Calculated properties

With HSE06 on r2SCAN geometries, we obtain for an In atom (bonded to 6 O; 3.94 Å from the defect) at an O vacancy holding one H (charge +1; as H on metal; the missing O was bonded to 1 In and 3 Zn; nearest metals Zn at 1.9 Å, Zn at 2.0 Å, In at 2.0 Å, Zn at 2.8 Å and Zn at 3.3 Å) in amorphous InGaZnO4 (remark: such values missed their lab check, which had only other elements; a learned potential made the glass; includes a lasting rearrangement of the glass) a ¹¹⁵In quadrupolar coupling constant C_Q of -108 MHz. With r2SCAN, we obtain for an In atom (bonded to 6 O; 2.60 Å from the defect) at interstitial H (charge +1; as a hydroxyl; nearest metals In at 2.5 Å, In at 2.5 Å, In at 2.6 Å, In at 2.7 Å and In at 2.8 Å) in amorphous In2O3 (remark: such values missed their lab check, which had only other elements; a learned potential made the glass) a ¹¹⁵In quadrupolar coupling constant C_Q of -178 MHz and an asymmetry parameter η of the electric field gradient tensor of 0.55. With LAK on r2SCAN geometries, we obtain for an In atom (bonded to 6 O at 2.13 to 2.27 Å) (the lower in coupling of 2 such) in amorphous In-Ga-Zn-O (In:Ga:Zn = 5:1:6) (defect-free, quenched sample 1) (remark: such values missed their lab check, which had only other elements; a learned potential made the glass) a ¹¹⁵In quadrupolar coupling constant C_Q of -93 MHz. With HSE06 on r2SCAN geometries, we obtain for an In atom (bonded to 6 O; 3.93 Å from the defect) at an O vacancy holding one H (charge -1; as H on metal; the missing O was bonded to 1 In and 3 Zn; nearest metals In at 1.9 Å, Zn at 1.9 Å, Zn at 2.3 Å, Zn at 2.4 Å and Zn at 3.6 Å) in In-Zn-O in the amorphous phase (In:Zn at. ratio 1:2) (remark: such values missed their lab check, which had only other elements; a learned potential made the glass; it may ionize in a larger cell; metals trap two of the electrons, and in HSE06 such forms are almost never as stable as charge +1) a ¹¹⁵In quadrupolar coupling constant C_Q of -230 MHz. With r2SCAN with semicore states, we obtain for an In atom (bonded to 5 O at 2.04 to 2.26 Å) in amorphous In-Ga-Zn-O (In:Ga:Zn = 3:1:2) (defect-free, quenched sample 4) (remark: such values missed their lab check, which had only other elements; a learned potential made the glass; the sign means little, as η is near 1) a ¹¹⁵In quadrupolar coupling constant C_Q of -238 MHz. With HSE06 on r2SCAN geometries, we obtain for an In atom (bonded to 5 O; 2.71 Å from the defect) at interstitial H (charge +1; as a hydroxyl; nearest metals In at 2.5 Å, In at 2.7 Å, In at 2.7 Å, In at 2.9 Å and Ga at 2.9 Å) in amorphous In-Ga-Zn-O (In:Ga:Zn = 3:2:1) (remark: such values missed their lab check, which had only other elements; a learned potential made the glass) a ¹¹⁵In quadrupolar coupling constant C_Q of 210 MHz. Calculations on an In atom (bonded to 5 O and 1 H; to 6 O without the defect; 2.08 Å from the defect) at an O vacancy holding one H (charge -1; as H on metal; the missing O was bonded to 1 In and 2 Ga; nearest metals Ga at 1.9 Å, Ga at 2.1 Å, In at 2.2 Å, In at 3.5 Å and Ga at 3.7 Å) in In-Ga-O in the amorphous phase (In:Ga at. ratio 1:1) with HSE06 on r2SCAN geometries (remark: such values missed their lab check, which had only other elements; a learned potential made the glass; metals trap two of the electrons, and in HSE06 such forms are almost never as stable as charge +1) yield a ¹¹⁵In quadrupolar coupling constant C_Q of 310 MHz. With r2SCAN, we obtain for an In atom (bonded to 5 O; to 6 O without the defect; 2.43 Å from the defect) at an O vacancy holding one H (charge +1; as H on metal; the missing O was bonded to 2 In and 2 Ga; nearest metals Ga at 1.8 Å, Ga at 2.0 Å, In at 2.3 Å, In at 2.4 Å and Ga at 3.4 Å) in amorphous In-Ga-Zn oxide (In:Ga:Zn = 4:1:1) (remark: such values missed their lab check, which had only other elements; a learned potential made the glass) a ¹¹⁵In quadrupolar coupling constant C_Q of 232 MHz and an asymmetry parameter η of the electric field gradient tensor of 0.86. Calculations on an In atom (bonded to 5 O at 2.08 to 2.33 Å) in amorphous In-Ga-Zn-O (In:Ga:Zn = 2:2:1) (defect-free, quenched sample 4) with r2SCAN (remark: such values missed their lab check, which had only other elements; a learned potential made the glass; the sign means little, as η is near 1) yield a ¹¹⁵In quadrupolar coupling constant C_Q of -195 MHz and an asymmetry parameter η of the electric field gradient tensor of 0.90. With HSE06 on r2SCAN geometries, we obtain for an In atom (bonded to 5 O and 1 H; to 6 O without the defect; 1.94 Å from the defect) at an O vacancy holding one H (charge -1; as H on metal; the missing O was bonded to 2 In and 1 Ga; nearest metals Ga at 1.7 Å, In at 2.1 Å, Zn at 2.7 Å, In at 3.4 Å and Zn at 3.5 Å) in amorphous In-Ga-Zn oxide (In:Ga:Zn = 4:2:3) (remark: such values missed their lab check, which had only other elements; a learned potential made the glass; it may ionize in a larger cell; metals trap two of the electrons, and in HSE06 such forms are almost never as stable as charge +1; includes a lasting rearrangement of the glass) a ¹¹⁵In quadrupolar coupling constant C_Q of 184 MHz. With LAK on r2SCAN geometries, we obtain for an In atom (bonded to 6 O; 3.84 Å from the defect) at an O vacancy holding two H (charge +2; as one H on metal and a hydroxyl; the missing O was bonded to 2 In and 2 Zn; nearest metals Zn at 1.9 Å, In at 2.2 Å, In at 2.2 Å, Zn at 2.6 Å and Zn at 3.5 Å) in amorphous In-Ga-Zn-O (In:Ga:Zn = 2:1:1) (remark: such values missed their lab check, which had only other elements; a learned potential made the glass) a ¹¹⁵In quadrupolar coupling constant C_Q of -107 MHz. Calculations on an In atom (bonded to 5 O at 2.03 to 2.18 Å) in amorphous In-Zn oxide (In:Zn = 5:1) (defect-free, quenched sample 1) with r2SCAN with semicore states (remark: such values missed their lab check, which had only other elements; a learned potential made the glass) yield a ¹¹⁵In quadrupolar coupling constant C_Q of -254 MHz. Calculations on an In atom (bonded to 5 O at 2.12 to 2.20 Å) in In-Zn-O in the amorphous phase (In:Zn at. ratio 2:1) (defect-free, quenched sample 1) with r2SCAN with semicore states (remark: such values missed their lab check, which had only other elements; a learned potential made the glass) yield a ¹¹⁵In quadrupolar coupling constant C_Q of 269 MHz. Calculations on an In atom (bonded to 6 O at 2.07 to 2.38 Å) in amorphous In-Ga-Zn-O (In:Ga:Zn = 1:1:2) (defect-free, quenched sample 6) with HSE06 on r2SCAN geometries (remark: such values missed their lab check, which had only other elements; a learned potential made the glass) yield a ¹¹⁵In quadrupolar coupling constant C_Q of -281 MHz. Calculations on an In atom (bonded to 5 O; 3.66 Å from the defect) at an O vacancy holding one H (charge +1; as H on metal; the missing O was bonded to 2 In and 1 Zn; nearest metals In at 1.9 Å, In at 2.2 Å, Zn at 3.0 Å, Ga at 3.2 Å and In at 3.7 Å) in amorphous In-Ga-Zn-O (In:Ga:Zn = 3:1:1) with LAK on r2SCAN geometries (remark: such values missed their lab check, which had only other elements; a learned potential made the glass; includes a lasting rearrangement of the glass) yield a ¹¹⁵In quadrupolar coupling constant C_Q of -265 MHz. Calculations on an In atom (bonded to 6 O; 2.59 Å from the defect) at interstitial H (charge +1; as a hydroxyl; nearest metals Ga at 2.5 Å, In at 2.6 Å, In at 2.6 Å, In at 2.9 Å and In at 2.9 Å) in In-Ga-O in the amorphous phase (In:Ga at. ratio 1:2) with r2SCAN (remark: such values missed their lab check, which had only other elements; a learned potential made the glass; includes a lasting rearrangement of the glass; the sign means little, as η is near 1) yield a ¹¹⁵In quadrupolar coupling constant C_Q of 209 MHz and an asymmetry parameter η of the electric field gradient tensor of 0.96.